[r²SCAN+D3(BJ)-ATM] C8H8O2Te2 (P-1), under biaxial strain of +1% in the (001) plane, other dimensions fixed: calculated band gap = 0.4 eV
[WC] InScZnO4 (R3m), +1% biaxial strain in the (0001) plane: calculated band gap = 1.8 eV
[revTPSS] LaLi3Al2 (P6/mmm), +1% [11-20] uniaxial strain, lateral dimensions fixed (remark: doubtful: the cells may differ in a second way, such as a distortion that only some of them made, so their differences needn't come from the stated change): density of states within about 0.2 eV of the Fermi level = 0.728 states/eV per atom
[SG4] Ba5Ga5Sn (P-6m2), under biaxial strain of +3.6% in the (0001) plane, other dimensions fixed: density of states within about 0.4 eV of the Fermi level = 0.437 states/eV per atom